Computed values

Calculations on Ti2NbAl3 [Cmmm] with hybrid DFT (HSE06) yield a D(E) averaged from about 0.2 eV below to about 0.2 eV above E$_{F}$ of 0.484 states/eV per atom.
Calculations on Ti2Ni2Ga [P4/mbm] with DFT (r2SCAN) yield a D(E) averaged from about 0.2 eV below to about 0.2 eV above E$_{F}$ of 0.536 states/eV per atom.
With DFT-PBEsol, we obtain for a film with its surfaces parallel to the (10$\bar{1}$0) planes of ZnRhY (about 12 Å thick (on the ordered crystal's own axes), with Pd for the outermost Rh) (remark: doubtful) a D(E) averaged from about 0.2 eV below to about 0.2 eV above E$_{F}$ of 0.510 states/eV per atom.
With hybrid DFT (HSE06), we obtain for a (110) film of MgY2Ag (about 10 Å thick, with Cu for the outermost Ag) a D(E) averaged from about 0.2 eV below to about 0.2 eV above E$_{F}$ of 0.761 states/eV per atom.
With mBEEF, we obtain for Ba2SnBi2 [Immm] a D(E) averaged from about 0.2 eV below to about 0.2 eV above E$_{F}$ of 0.480 states/eV per atom.
With DFT (r2SCAN), we obtain for the (001) face of InCuMg$_{4}$ [No. 15] (9.9 Å film) a D(E) averaged from about 0.2 eV below to about 0.2 eV above E$_{F}$ of 0.399 states/eV per atom.
With DFT-PBEsol, we obtain for the (110) face of Zr$_{2}$ScMg [No. 99] (11.1 Å film) a D(E) averaged from about 0.2 eV below to about 0.2 eV above E$_{F}$ of 1.510 states/eV per atom.
With DFT (r2SCAN), we obtain for the (100) face of Sn$_{6}$InNi$_{4}$ [No. 121] (10.1 Å film) a D(E) averaged from about 0.2 eV below to about 0.2 eV above E$_{F}$ of 0.564 states/eV per atom.
Calculations on a 2D slab of ScTeSe$_{4}$ [No. 12] (3 layers) with rVV10 (remark: doubtful: the cells may differ in a second way, such as a distortion that only some of them made, so their differences needn't come from the stated change) yield a D(E) averaged from about 0.2 eV below to about 0.2 eV above E$_{F}$ of 0.311 states/eV per atom.
With DFT (LDA), we obtain for the (110) face of SnZnRhIr [No. 216] (6.6 Å film) a D(E) averaged from about 0.2 eV below to about 0.2 eV above E$_{F}$ of 0.629 states/eV per atom.
With DFT (r2SCAN), we obtain for the (110) face of B19 IrW [No. 51] (10.5 Å film) a D(E) averaged from about 0.2 eV below to about 0.2 eV above E$_{F}$ of 0.764 states/eV per atom.
With hybrid DFT (HSE06), we obtain for the (10$\bar{1}$0) face of Sn$_{3}$PtRu$_{2}$Mg$_{3}$ [No. 189] (19.4 Å film) (remark: doubtful) a D(E) averaged from about 0.2 eV below to about 0.2 eV above E$_{F}$ of 0.330 states/eV per atom.
With DFT (r2SCAN), we obtain for the (0001) face of Zn$_{3}$Ti [No. 194] (6.4 Å film) a D(E) averaged from about 0.2 eV below to about 0.2 eV above E$_{F}$ of 0.864 states/eV per atom.
Calculations on Rh2CuAl3 [P4/mmm] with DFT (r2SCAN) yield a D(E) averaged from about 0.2 eV below to about 0.2 eV above E$_{F}$ of 0.220 states/eV per atom.
Calculations on the (110) face of PtTa$_{5}$ [No. 12] (6.3 Å film) with r²SCAN+SOC yield a D(E) averaged from about 0.2 eV below to about 0.2 eV above E$_{F}$ of 0.832 states/eV per atom.
Calculations on the (110) surface of MgTaNi2 [P4/mmm] (6.5 Å film) with DFT (r2SCAN) yield a D(E) averaged from about 0.2 eV below to about 0.2 eV above E$_{F}$ of 0.621 states/eV per atom.
Calculations on the (100) face of GeSiCSn [No. 25] (12.6 Å film) with DFT (r2SCAN) yield a D(E) averaged from about 0.2 eV below to about 0.2 eV above E$_{F}$ of 0.129 states/eV per atom.
Calculations on the (110) face of Al$_{5}$PtRh$_{4}$ [No. 123] (4.2 Å film) with DFT-PBEsol yield a D(E) averaged from about 0.2 eV below to about 0.2 eV above E$_{F}$ of 0.539 states/eV per atom.
Calculations on the (010) face of Mo$_{2}$AsS$_{2}$ [No. 11] (6.3 Å film) with DFT-PBEsol yield a D(E) averaged from about 0.2 eV below to about 0.2 eV above E$_{F}$ of 0.536 states/eV per atom.
Calculations on the (001) face of InZr$_{2}$N [No. 63] (4.6 Å film) with DFT-PBEsol yield a D(E) averaged from about 0.2 eV below to about 0.2 eV above E$_{F}$ of 0.587 states/eV per atom.
With DFT (r2SCAN), we obtain for the (10$\bar{1}$0) face of AlFe$_{3}$Y$_{2}$ [No. 194] (4.5 Å film) a D(E) averaged from about 0.2 eV below to about 0.2 eV above E$_{F}$ of 0.910 states/eV per atom, a spin polarisation in the vicinity of the Fermi level of -39.59 % and a maximum local spin moment of 2.745 μB.
With TASK, we obtain for the (11-20) surface of TaCo2NiSi5 [P3m1] (3.8 Å film) (remark: doubtful) a D(E) averaged from about 0.2 eV below to about 0.2 eV above E$_{F}$ of 0.383 states/eV per atom.
With DFT (r2SCAN), we obtain for the (100) face of Al$_{4}$Ga$_{2}$La [No. 65] (6.3 Å film) (remark: doubtful) a D(E) averaged from about 0.2 eV below to about 0.2 eV above E$_{F}$ of 0.480 states/eV per atom.
With hybrid DFT (HSE06), we obtain for the (100) face of In$_{2}$Ti [No. 65] (4.2 Å film) a D(E) averaged from about 0.2 eV below to about 0.2 eV above E$_{F}$ of 0.787 states/eV per atom.